| Crystal | Space group | Case | Theory | Remark | Result |
|---|---|---|---|---|---|
| α-cristobalite SiO2(101) with 4.9 single silanols per nm² | - | N atom (in C8H17FeN2; bonded to 2 C and Fe; accepting an H bond from O; one of 2 alike) of the adsorbed product of the step O-H* + Fe(iPr-amd)2 → O-Fe(iPr-amd)* + HiPr-amd (iPr-amd = N,N'-diisopropylacetamidinato), coverage 0.61 per nm² | r²SCAN on r²SCAN+rVV10 geometries | the product may have lower forms; less sure, as electrons probably drifted into a level that the hole pulls down | net Bader charge of the core-ionized nitrogen atom, core-hole charge included -1.24 e; increase in the adsorbate's Bader electron population with the core hole (an overestimate of the charge transfer) 0.16 |
| bare (0001) β-Si<sub>3</sub>N<sub>4</sub> | - | surface N atom (bonded to 2 Si, and to Zr of the adsorbate; 0.2 Å below the adsorbate-free surface's top heavy atom; one of 3 alike) beside intact adsorbed Zr(NMe2)4, coverage 0.67 per nm² | r²SCAN on r²SCAN+rVV10 geometries | the surface is metastable, as it has a lower form; partly dissociated, with a bond stretched by over 18% | ground-state Bader charge of N -2.15 e; net Bader charge of the core-ionized nitrogen atom, core-hole charge included -1.64 e; peak-to-peak variation of the initial-state nitrogen 1s shift among like atoms 0.22 eV |
| (0001)-oriented wurtzite-phase ZnO, surface-hydroxylated to 5.6 bridging OH groups/nm² | - | N atom (in NH2; bonded to 2 H, and to 2 Zn of the surface) of the adsorbed product of the step OH* + NH3 → NH2* + H2O, coverage 0.92 per nm² | r²SCAN on r²SCAN+rVV10 geometries | the slab has an unscreened polarization field; the product may have lower forms | ground-state Bader charge of N -1.33 e; net Bader charge of the core-ionized nitrogen atom, core-hole charge included -1.25 e; increase in the adsorbate's Bader electron population with the core hole (an overestimate of the charge transfer) 0.37 |
| AlN | - | substitutional magnesium on the aluminum site paired with substitutional zirconium on the aluminum site, charge 0, atom: N with 2 Al at 1.86 Å, 1 Zr at 1.99 Å and 1 Mg at 2.07 Å, 2.0 Å from the defect | DFT (r2SCAN) | - | ground-state Bader charge of N -2.11 e; shift in the QTAIM atomic charge of N from its value in the defect-free crystal 0.29 e |
| (001)-oriented anatase TiO<sub>2</sub> after surface hydroxylation (4.7 × 10¹⁴ terminal OH groups/cm²) | - | N atom (bonded to 2 C) of intact adsorbed 1,2,4-triazole, coverage 0.78 per nm² | r²SCAN on r²SCAN+rVV10 geometries | the real surface's full reconstruction is left out | ground-state Bader charge of N -1.25 e; net Bader charge of the core-ionized nitrogen atom, core-hole charge included -1.10 e; increase in the adsorbate's Bader electron population with the core hole (an overestimate of the charge transfer) 0.13 |
| (100)-oriented Si<sub>0.5</sub>Ge<sub>0.5</sub> in the 2×1 dimer reconstruction with one chemisorbed H at every dimer atom | - | N atom (in C6H18AlN3; bonded to 2 C and Al; one of 2 alike) of reacted Al(NMe2)3 (inserted into a surface Ge-Si bond), coverage 0.82 per nm² | r²SCAN on r²SCAN+rVV10 geometries | one random arrangement of the alloy; other products may be lower | ground-state Bader charge of N -1.50 e; net Bader charge of the core-ionized nitrogen atom, core-hole charge included -1.30 e; increase in the adsorbate's Bader electron population with the core hole (an overestimate of the charge transfer) 0.20; peak-to-peak variation of the initial-state nitrogen 1s shift among like atoms 0.29 eV |
| wurtzite GaN | P63mc | Mg on Ga's site next to Si on Ga's site, charge 0, atom: N with 1 Si at 1.74 Å, 2 Ga at 1.97 to 1.98 Å and 1 Mg at 2.09 Å, 1.7 Å from the defect | DFT (r2SCAN) | - | ground-state Bader charge of N -1.98 e; shift in the QTAIM atomic charge of N from its value in the defect-free crystal -0.37 e |
| TaN(001)/a-SiO<sub>2</sub>/TaN(001) stack with 4.0 extra O atoms per nm² | - | N atom (bonded to 5 Ta at 2.03 to 2.17 Å; 3.2 Å from the defect's centre; 2.7 Å into the electrode from the electrode's outer plane) at interstitial O (3.3 Å into the electrode from the electrode's outer plane) in a stack | DFT (r2SCAN) | one small model of the interface; includes a wider rearrangement of the stack | ground-state Bader charge of N -1.69 e |
| bare Ge(100) p(2×2) surface with tilted dimers | - | N atom (bonded to 2 H and N) of intact adsorbed N2H4, coverage 0.78 per nm² | r²SCAN on r²SCAN+rVV10 geometries | less sure, as electrons probably drifted into a level that the hole pulls down | net Bader charge of the core-ionized nitrogen atom, core-hole charge included -0.91 e; increase in the adsorbate's Bader electron population with the core hole (an overestimate of the charge transfer) 0.33 |
| monoclinic HfO<sub>2</sub> | P2<sub>1</sub>/c | substitutional tantalum on the hafnium site paired with an interstitial nitrogen atom, charge 0, on the O site with 3 Hf at 2.04 to 2.14 Å, atom: N with 1 O at 1.49 Å, 1 Ta at 2.04 Å and 2 Hf at 2.16 to 2.22 Å, part of the defect | DFT (r2SCAN) | - | ground-state Bader charge of N -0.89 e |
| monoclinic ZrO<sub>2</sub> | - | substitutional carbon on the oxygen site paired with substitutional nitrogen on the oxygen site, charge +3, on the O site with 3 Zr at 2.05 to 2.16 Å, atom: N with 1 C at 1.18 Å and 3 Zr at 2.37 to 2.80 Å, part of the defect | DFT (r2SCAN) | - | ground-state Bader charge of N -1.54 e |
| TiC | Fm-3m | N at a vacancy trap on the Ti sublattice, N next to 5 Ti, host C displaced off the lattice sites | DFT (r2SCAN) | - | q<sub>Bader</sub>(N) -1.58 e; N Bader volume 11.4 Å3 |
| hexagonal BN | - | substitutional beryllium on the boron site, at the measured lattice, charge -1 | DFT (r2SCAN) | - | mean QTAIM charge q(N) of 3 atoms 1.6 Å from the centre of the defect -2.25 e; mean QTAIM charge q(B) of 6 atoms 2.5 Å from the centre of the defect 2.22 e; mean QTAIM charge q(N) of 3 atoms 2.9 Å from the centre of the defect -2.22 e; mean QTAIM charge q(N) of 2 atoms 3.3 Å from the centre of the defect -2.22 e; Bader charge of one B atom 3.6 Å from the defect center 2.22 e |
| uncovered (0001) face of cobalt | - | N atom (bonded to 3 C, and to Co of the surface) of intact adsorbed NEt3, coverage 1.19 per nm² | r²SCAN on r²SCAN+rVV10 geometries | the hole is probably overscreened in this small cell | net Bader charge of the core-ionized nitrogen atom, core-hole charge included -1.11 e; increase in the adsorbate's Bader electron population with the core hole (an overestimate of the charge transfer) 0.38 |
| bare GaAs(110) surface | - | N atom (bonded to 2 C and Zr, and to Ga of the surface) of intact adsorbed ZrCp(NMe2)3, coverage 0.74 per nm² | r²SCAN on r²SCAN+rVV10 geometries | - | ground-state Bader charge of N -1.28 e; net Bader charge of the core-ionized nitrogen atom, core-hole charge included -1.21 e; increase in the adsorbate's Bader electron population with the core hole (an overestimate of the charge transfer) 0.27 |
| distorted cubic TaN(100) without adsorbates | - | N atom (bonded to 2 C and Si) of intact adsorbed SiH3(NiPr2), coverage 0.65 per nm² | r²SCAN on r²SCAN+rVV10 geometries | the thin slab distorts; the surface is metastable, as it has a lower form; at best metastable, as a reacted form is lower | ground-state Bader charge of N -1.51 e |
| uncovered (110) face of molybdenum | - | N atom (bonded to O and Co, and to 3 Mo of the surface) of intact adsorbed Co(CO)3(NO), coverage 0.89 per nm² | r²SCAN on r²SCAN+rVV10 geometries | - | ground-state Bader charge of N -0.70 e; net Bader charge of the core-ionized nitrogen atom, core-hole charge included -0.77 e; increase in the adsorbate's Bader electron population with the core hole (an overestimate of the charge transfer) 0.90 |
| bare MgO(100) | - | N atom (bonded to H, C and Si, and to Mg of the surface; one of 2 alike) of intact adsorbed SiH2(NHtBu)2, coverage 0.71 per nm² | r²SCAN on r²SCAN+rVV10 geometries | - | ground-state Bader charge of N -1.57 e; net Bader charge of the core-ionized nitrogen atom, core-hole charge included -1.37 e; increase in the adsorbate's Bader electron population with the core hole (an overestimate of the charge transfer) 0.14 |
| bare Ir(111) | - | N atom (in C2H6N; bonded to 2 C, and to 2 Ir of the surface) of the adsorbed product of the step Ti(NMe2)4 → Ti(NMe2)3* + NMe2*, coverage 0.98 per nm² | r²SCAN on r²SCAN+rVV10 geometries | the product may have lower forms | ground-state Bader charge of N -1.01 e; net Bader charge of the core-ionized nitrogen atom, core-hole charge included -1.10 e; increase in the adsorbate's Bader electron population with the core hole (an overestimate of the charge transfer) 0.78 |
| Si(100)-2×1 surface saturated with H–Si–Si–OH dimers, all oriented the same way within a row | - | N atom (in a molecule with no bond to the surface; bonded to 2 C) of intact adsorbed 1,2,4-triazole, coverage 0.85 per nm² | r²SCAN on r²SCAN+rVV10 geometries | the surface is metastable, as it has a lower form | ground-state Bader charge of N -1.25 e; net Bader charge of the core-ionized nitrogen atom, core-hole charge included -1.10 e; increase in the adsorbate's Bader electron population with the core hole (an overestimate of the charge transfer) 0.09 |
| TiN(001)/monoclinic HfO<sub>2</sub>(010)/TiN(001) capacitor with excess oxygen (7.5 atoms/nm²) | - | N atom (bonded to 5 Ti at 1.95 to 2.42 Å; 2.9 Å from the defect's centre; 0.3 Å into the electrode from the electrode's outer plane) at O on N's site (0.3 Å into the electrode from the electrode's outer plane) in a stack | DFT (r2SCAN) | one small model of the interface | ground-state Bader charge of N -1.56 e |
| hydroxylated β-Ga2O3(010), with 5.8 terminal OH and 5.8 bridging OH per nm² | - | N atom (in C11H25HfN3; bonded to H, 2 C and Hf; donating an H bond to O) of reacted HfCp(NMe2)3 (turned into C11H25HfN3 (with H2 from the slab, on O)), coverage 0.73 per nm² | r²SCAN on r²SCAN+rVV10 geometries | other products may be lower | ground-state Bader charge of N -1.22 e; net Bader charge of the core-ionized nitrogen atom, core-hole charge included -1.23 e; increase in the adsorbate's Bader electron population with the core hole (an overestimate of the charge transfer) 0.11 |
| Ti<sub>5</sub>Si<sub>3</sub> | P6<sub>3</sub>/mcm | N at a vacancy trap on the Si sublattice, N next to 4 Ti | DFT (r2SCAN) | - | q<sub>Bader</sub>(N) -1.74 e; N Bader volume 14.7 Å3 |
| an extra N atom in amorphous Ta50C25N25 | - | in one cell, at the most stable site, with nearby atoms Ta 2.02, Ta 2.06, Ta 2.12, Ta 2.27, Ta 2.58 Å away | DFT (r2SCAN) | a most stable site has a host atom moved to another place, and a lower one may have been missed; a learned potential made the glass | partial charge on nitrogen from Bader analysis -1.62 e; N partial volume (approx.) 1.5 Å3; maximum host-atom displacement d<sub>max</sub> (found for carbon) 3.10 Å |
| excess nitrogen atom in a-Ir<sub>45</sub>Ta<sub>55</sub> | - | in one cell, at the most stable site, with nearby atoms Ta 2.16, Ta 2.16, Ta 2.18, Ta 2.20, Ta 2.21, Ta 2.22 Å away | DFT (r2SCAN) | a learned potential made the glass | partial charge on nitrogen from Bader analysis -1.78 e; N partial volume (approx.) 1.5 Å3; maximum host-atom displacement d<sub>max</sub> (found for tantalum) 0.20 Å |
| bare InP(110) | - | N atom (in C6H18N3Sn; bonded to 2 C and Sn, and to In of the surface; one of 2 alike) of reacted Sn(NMe2)4 (split into C6H18N3Sn (on In) and C2H6N (on P)), coverage 0.68 per nm² | r²SCAN on r²SCAN+rVV10 geometries | other products may be lower | ground-state Bader charge of N -1.22 e; net Bader charge of the core-ionized nitrogen atom, core-hole charge included -1.19 e; increase in the adsorbate's Bader electron population with the core hole (an overestimate of the charge transfer) 0.28 |
| uncovered (111) face of copper | - | N atom (bonded to 2 C and Zr, and to Cu of the surface; one of 3 alike) of intact adsorbed ZrCp(NMe2)3, coverage 0.67 per nm² | r²SCAN on r²SCAN+rVV10 geometries | - | ground-state Bader charge of N -1.25 e; net Bader charge of the core-ionized nitrogen atom, core-hole charge included -1.20 e; increase in the adsorbate's Bader electron population with the core hole (an overestimate of the charge transfer) 0.56 |
| 4H-SiC(0001) surface whose top silicon atoms each carry one chemisorbed OH | - | N atom (in C6H18N3Ti; bonded to 2 C and Ti; one of 3 alike) of the adsorbed product of the step O-H* + Ti(NMe2)4 → O-Ti(NMe2)3* + HNMe2, coverage 1.02 per nm² | r²SCAN on r²SCAN+rVV10 geometries | an idealized termination; the product may have lower forms | ground-state Bader charge of N -1.25 e; net Bader charge of the core-ionized nitrogen atom, core-hole charge included -1.18 e; increase in the adsorbate's Bader electron population with the core hole (an overestimate of the charge transfer) 0.16; peak-to-peak variation of the initial-state nitrogen 1s shift among like atoms 0.16 eV |
| uncovered (111) face of gold | - | N atom (in C2H6N; bonded to 2 C, and to 2 Au of the surface) of the adsorbed product of the step SiMe3(NMe2) → SiMe3* + NMe2*, coverage 0.86 per nm² | r²SCAN on r²SCAN+rVV10 geometries | the real surface's full reconstruction is left out; the product may have lower forms | ground-state Bader charge of N -1.01 e; net Bader charge of the core-ionized nitrogen atom, core-hole charge included -1.09 e; increase in the adsorbate's Bader electron population with the core hole (an overestimate of the charge transfer) 0.74 |
| hydroxylated (0001) slab of hexagonal La<sub>2</sub>O<sub>3</sub> (OH coverage: 10.0 nm⁻²) | - | N atom (in C4H12N2Ti; bonded to 2 C and Ti; accepting an H bond from O; one of 2 alike) of the adsorbed product of the step O-H* + O-Ti(NMe2)3* → (O)2Ti(NMe2)2* + HNMe2 (earlier: Ti(NMe2)4 binds at O-H and loses NMe2 as HNMe2), coverage 0.83 per nm² | r²SCAN on r²SCAN+rVV10 geometries | one of several forms of this termination; the surface is metastable, as it has a lower form; the product may have lower forms | ground-state Bader charge of N -1.30 e; peak-to-peak variation of the initial-state nitrogen 1s shift among like atoms 0.07 eV |
| ZrSiO4 | I41/amd | N on O's site next to N on O's site, charge 0, atom: N with 1 N at 1.52 Å, 1 Si at 1.70 Å and 1 Zr at 2.07 Å, part of the defect | DFT (r2SCAN) | - | ground-state Bader charge of N -1.35 e |
| 2H-MoS2 | P63/mmc | N on S's site next to Ta on Mo's site, 2H polytype, at the measured lattice, charge 0, atom: N with 2 Mo at 2.00 Å and 1 Ta at 2.02 Å, part of the defect | DFT (r2SCAN) | - | ground-state Bader charge of N -1.17 e |